Computed values

crystal  symmetry  functional  formation enthalpy [eV atom⁻¹]  observed
Co3Ni2Cu  P-3m1  r2SCAN+rVV10  0.02  -
Ni3V2O8  R-3m  r2SCAN+U  -1.88  -
Sb  I-43d  PBE  0.19  Sb (amorphous, IV explosive): formation enthalpy 2.54 kcal/mol, or 0.11 eV/atom (298 K)
MAX-phase Nb2GaC  -  r2SCAN  -0.60  -
Ra4BaS5  P63/mmc  r2SCAN+rVV10  -2.30  -
BaSn2S5  P1  r2SCAN+rVV10  -0.94  -
CuPdCr4S8  F-43m  r2SCAN  -0.84  -
Mn2Fe7Co8B2  Cmmm  PBE  -0.13  -